ZrFeNiSi2 in I-4m2 by DFT (r2SCAN) (remark: without LO-TO splitting) => ω_max(Γ) 509 cm⁻¹
cubic In₄SbN₃ in P4̄3m, cubic by DFT (LDA) => V/N 19.2 Å³/atom
monoclinic Mo₃Al₂Si₄ in C2, monoclinic by DFT-PBEsol => λep 0.430, mean free path le of conduction electrons at 300 K 4.685 nm
tetragonal IrCo₄ in I4/m, tetragonal by PET-OMat-S (machine-learned potential) (remark: without LO-TO splitting) => ω_max(Γ) 227 cm⁻¹